## Pt7Ge [Fm-3m], neutral Pt-on-Ge antisite, 32-atom cell
DFT (PBEsol) results
electronic density of states near the Fermi level (within about 0.4 eV): 1.160 states/eV per atom

## PbPd<sub>2</sub>Sc<sub>2</sub> [P4/mbm]
HSE06 hybrid DFT results
electronic density of states near the Fermi level (within about 0.4 eV): 0.384 states/eV per atom

## Ga<sub>3</sub>Fe<sub>2</sub>Mn [Cmmm], substitutional Zn on the Fe site (Zn<sub>Fe</sub>), 1 of 12 replaced
r2SCAN meta-GGA results
electronic density of states near the Fermi level (within about 0.4 eV): 0.368 states/eV per atom
spin polarization near the Fermi level: 2.44 %
net μ<sub>spin</sub> per cell: 2.756 μ_B
maximum atom-resolved spin moment: 3.372 μ_B

## corundum-type V2O3 [R-3c], P substituting for O, 1 in 24
r2SCAN meta-GGA results
electronic density of states near the Fermi level (within about 0.4 eV): 0.442 states/eV per atom
spin polarization near the Fermi level: 98.26 %
net μ<sub>spin</sub> per cell: 31 μ_B
maximum atom-resolved spin moment: 1.694 μ_B